Crystal, Space group, Case, Theory, c-axis Drude plasma frequency [eV], Orientation-averaged ρλ product [10⁻¹⁶ Ω m²], Basal-plane ρλ [10⁻¹⁶ Ω m²], ρλ along the c-axis [10⁻¹⁶ Ω m²]
MnAu2, #139, at 15 GPa, DFT-PBE, 6.306, 11.35, 10.57, 13.31
CoCu, #156, -, DFT-PBEsol, 5.432, 7.910, 6.737, 12.13